First-principles data

compound  space group  method  theoretical band gap [eV]
ordered AlP0.2As0.8  R3m, #160  PBE+D3  1.39